Simulation summary

When an O vacancy near the interface of amorphous HfO₂ on monolayer WS₂ (5.2 Å into the amorphous HfO2 from interface 1, at a site bonded to 4 Hf) is calculated with HSE06+D3(BJ) (remark: one site in one model; one charge is only metastable; this method missed its lab check), the ΔQ (+1/0) is 4.9 amu^½ Å.
We ran DD-r²SCAN on the complex formed by a Ca atom occupying a Hf lattice site and a H interstitial (Ca_Hf–Hᵢ) in monoclinic hafnium(IV) oxide (net spin 1 μB at charge -2 and 0 μB at charge -3, in a metastable form at charge -2) (remark: one charge is never the lowest (negative U); the pair isn't bound at some charges) and found that its ΔQ (-2/-3) is 4.14 amu^½ Å and its max. atomic displacement, -2/-3 is 0.51 Å.
When near-interface H interstitial in the o-HfO₂(100)/a-SiO₂ stack (0.7 Å into the amorphous SiO2 from interface 1, bonded to 1 O at charge +1, bonded to 1 Si at charge -1) is calculated with HSE06 (remark: one site in one model; this method missed its lab check; includes rebonding), the ΔQ (+1/-1) is 8.1 amu^½ Å.
We ran DD-r²SCAN on B on Si's site in 3C-SiC [F-43m] (net spin 1 μB at charge 0 and 0 μB at charge -1) and found that its ΔQ (0/-1) is 1.91 amu^½ Å and its max. atomic displacement, 0/-1 is 0.38 Å.
We ran HSE06 on an In dangling bond (backed by two P and one O) near the interface of HfO2 on In-terminated InP(001) (1.0 Å into the InP from interface 2, the lower cation-terminated (001) face of InP against HfO2) (remark: one site in one model; one charge is only metastable; the carrier is trapped on other atoms nearby; this method failed its lab check on Si and SiC; includes rebonding) and found that its ΔQ (+1/-1) is 13.5 amu^½ Å.
We ran HSE06 on a Mn atom occupying an Al lattice site (Mn_Al) in α-aluminum(III) oxide (net spin 3 μB at charge +1 and 4 μB at charge 0) and found that its ΔQ (+1/0) is 1.46 amu^½ Å and its max. atomic displacement, +1/0 is 0.18 Å.
When a B interstitial (Bᵢ) in C (carbon) [#227] (net spin 0 μB at charge -1 and 1 μB at charge -2, in a metastable form at charge -1) is calculated with HSE06 (remark: the same atoms are lower as another defect), the ΔQ (-1/-2) is 0.76 amu^½ Å and the max. atomic displacement, -1/-2 is 0.10 Å.
We ran HSE06 on a Hf vacancy (V_Hf) in HfZrO₄ (hafnium zirconate) [#7] (net spin 1 μB at charge -3 and 0 μB at charge -4) (remark: one charge is never the lowest (negative U)) and found that its ΔQ (-3/-4) is 3.45 amu^½ Å and its max. atomic displacement, -3/-4 is 0.30 Å.
When a near-interface hydrogen interstitial in a-Al₂O₃/ML-MoS₂ (0.4 Å into the amorphous Al2O3 from interface 1, bonded to 1 O at charge +1, bonded to 1 S at charge -1) is calculated with HSE06+D3(BJ) (remark: one site in one model; one charge is only metastable; this method missed its lab check; includes rebonding), the ΔQ (+1/-1) is 7.7 amu^½ Å.
When the complex formed by a Sn atom occupying a Ga lattice site and an As vacancy (Sn_Ga–V_As) in zinc-blende gallium monoarsenide [#216] (net spin 1 μB at charge +1 and 0 μB at charge 0, in a metastable form at charge +1) is calculated with r2SCAN (remark: one charge is never the lowest (negative U)), the ΔQ (+1/0) is 10.39 amu^½ Å and the max. atomic displacement, +1/0 is 0.88 Å.
We ran HSE06 on a N interstitial (Nᵢ) in monoclinic zirconium(IV) oxide [#14] (net spin 0 μB at charge +1 and 1 μB at charge 0, in a metastable form at charge +1) (remark: one charge is never the lowest (negative U)) and found that its ΔQ (+1/0) is 6.60 amu^½ Å and its max. atomic displacement, +1/0 is 1.02 Å.
We ran DD-r²SCAN on the complex formed by a Ti atom occupying a Si lattice site and a N vacancy (Ti_Si–V_N) in beta-trisilicon tetranitride (on the N site with 3 Si neighbours at a mean 1.73 Å, net spin 0 μB at charge -1 and 1 μB at charge -2, in a metastable form at charge -2) and found that its ΔQ (-1/-2) is 1.02 amu^½ Å and its max. atomic displacement, -1/-2 is 0.10 Å.
When a Sb vacancy (V_Sb) in cubic gallium(III) antimonide (net spin 1 μB at charge 0 and 0 μB at charge -1) is calculated with HISS (remark: one charge is never the lowest (negative U); the same atoms are lower as another defect), the ΔQ (0/-1) is 18.46 amu^½ Å and the max. atomic displacement, 0/-1 is 1.12 Å.
When a vacancy of S in 2H-WS2 [P63/mmc] (net spin 0 μB at charge 0 and 1 μB at charge -1) is calculated with DD-r²SCAN, the ΔQ (0/-1) is 1.73 amu^½ Å and the max. atomic displacement, 0/-1 is 0.07 Å.
When Sn on Ga's site next to a vacancy of In in InGaZnO4 [P2/m] (with its cations ordered, on the In site with 6 O neighbours at a mean 2.19 Å, net spin 1 μB at charge -1 and 0 μB at charge -2) is calculated with HISS (remark: the same atoms are lower as another defect), the ΔQ (-1/-2) is 3.13 amu^½ Å and the max. atomic displacement, -1/-2 is 0.20 Å.
We ran HSE06 on Ga on Al's site next to a vacancy of N in wurtzite AlN [P63mc] (net spin 1 μB at charge +2 and 0 μB at charge +1) and found that its ΔQ (+2/+1) is 3.06 amu^½ Å and its max. atomic displacement, +2/+1 is 0.39 Å.